formula & space group & system & theory & cell volume per atom [Å³/atom] \\
\hline
trigonal Cu$_2$ZnSnO$_4$ & #164 & -1.5% biaxial strain in the (0001) plane & rigid-ion Morse (force field) & 12.9 \\
cubic Ba$_2$LaTaO$_6$ & #225 & - & DFT (PBE) & 16.7 \\
rhombohedral Nb$_7$Pt$_6$ & #166 & - & DFT (r2SCAN) & 17.0 \\
orthorhombic LaSbN$_2$Cl$_2$ & #25 & - & PBE+D3(BJ) & 22.0 \\